Computed values

compound  space group  case  theory  remark  substitution energy E_sub [eV]
Ga6N4PAs  P3m1  Sn substituting for Ga (site 5 of 6), 1 in 18  r2SCAN  -  1.84
At₆Fr₂Th  Fm-3m  substitutional Se impurity at the At site (SeAt), 1 out of 24  r2SCAN+rVV10  doubtful: it includes the strain energy of another functional's geometry  1.81
A15 GeNb₃  Pm-3n  substitutional Au impurity at the Nb site (AuNb), 1 out of 24  OFR2  doubtful: it includes the strain energy of another functional's geometry  -0.01
wurtzite-derived N₃PZn₂  -  substitutional As impurity at the N site (AsN) (next to 1 P), 1 out of 18  vdW-DF-C09  doubtful: it includes the strain energy of another functional's geometry  4.03